First-principles data

Formula & Space group & Theory & Result \\
\hline
(213̄0)-oriented hexagonal YAlO₃ surface & P6₃/mmc, No. 194 & r2SCAN+rVV10 & surface energy γ 1.20 J/m2 \\
Sr2SnF6 & P-1 & r2SCAN+rVV10 & calculated bandgap energy 3.93 eV \\